Calculated properties

We ran r²SCAN+rVV10 on a surface Hf atom (bonded to 6 O, and to S of the adsorbate; 2.0 Å below the adsorbate-free surface's top heavy atom; one of 2 alike) beside the adsorbed product of the step OH* + EtSH → SEt* + H2O on surface-hydroxylated m-HfO2(-111) (2.3 OH_t and 2.3 OH_br per nm²) (coverage 0.76 × 10¹⁴ cm⁻²) (remark: the product may have lower forms) and found that its Hf-O bond length (min) is 2.06 Å, its longest Hf–O bond length is 2.21 Å and its Hf(surface)-S(adsorbate) bond distance is 2.64 Å.